DFT results

orthorhombic CsGdCdSe₃ (Cmcm) / r2SCANh (remark: in its own antiferromagnetic order) / net magnetization 0.00 μB per atom
inverse Heusler Fe₂CoGa / r2SCAN / net magnetization 1.61 μB per atom [measured: Fe2CoGa (L2_1, Fm-3m): saturation moment per atom = 1.27 μB]
C15 HfZn₂ / revPBE / net magnetization 0.28 μB per atom
cubic MnV₂O₄ / r2SCAN0 / net magnetization 0.43 μB per atom [measured: saturation moment per atom = 0.293 μB (spinel, 4 K)]
Pd2HfGa (Fm-3m) / r2SCAN-L / net magnetization 0.00 μB per atom
Ce3Al (P63/mmc) / PBE+D3 / net magnetization 0.00 μB per atom
tetragonal nickel tantalate (NiTa₂O₆) (P4₂/mnm) / r2SCAN+D3 (remark: in its own antiferromagnetic order) / net magnetization 0.00 μB per atom
cubic uranium trisilicide (USi₃) (Pm-3m) / PBE / net magnetization 0.00 μB per atom
skutterudite EuRu₄Sb₁₂ / r2SCAN+D4 / net magnetization 0.38 μB per atom [measured: saturation moment per atom = 0.365 μB (filled skutterudite, polycrystal, 2.1 K, saturated above 1 T)]
orthorhombic iron disilicide / optB86b-vdW / net magnetization 0.00 μB per atom
trigonal Mn₂ZnAs₂ (P-3m1) / BLYP (remark: in its own antiferromagnetic order) / net magnetization 0.00 μB per atom
monoclinic cobalt phosphorus trisulfide (CoPS₃) (C2/m) / BLYP (remark: it relaxed far from the starting structure; in its own antiferromagnetic order) / net magnetization 0.00 μB per atom
Ba2GdInTe5 (Cmc21) / vdW-DF-cx (remark: in its own antiferromagnetic order) / net magnetization 0.00 μB per atom
Heusler Ru2MnSi (Fm-3m) / PBE0 (remark: in its own antiferromagnetic order) / net magnetization 0.00 μB per atom
hexagonal niobium disilicide / HSE06+D3 / net magnetization 0.00 μB per atom
filled skutterudite PrFe₄P₁₂ / HSE06 (remark: 4f moments left out) / net magnetization 0.03 μB per atom